DFT results

[RPBE] a regular Ge-Ge bond near the interface of GeO2 on Ge(001) (model 2), 0.0 Å into the Ge from interface 1, total charge 0, reaction: Ge-Ge + HF → Ge-F + H-Ge (remark: one path at one site in one model; may include a change elsewhere in the stack; not checked against measurements): EIS relative to neutral site + HF(g) = 0.33 eV, TS energy referenced to the separated reactants, neutral site and gas-phase HF = 2.09 eV
[RPBE] ordinary Hf–O bond near the interface between the HfO₂ film and the Si(001) surface, 1.7 Å into the amorphous HfO2 from interface 1, the upper (001) face of Si against HfO2, total charge 0, reaction: among the atoms of Hf-O + HF, a step that breaks Si-O, O-Hf, O-H and Hf-F and forms Si-F, O-H and O-Hf (remark: one path at one site in one model; an end point may not be fully relaxed; not checked against measurements): EIS relative to neutral site + HF(g) = -0.09 eV, energy of the reaction-path end point relative to the neutral site and HF at infinite separation = 1.32 eV